Computed values

## intermetallic MnPtNi2 (Pmm2, No. 25)
PBEsol results
magnetic moment: 1.24 μB/atom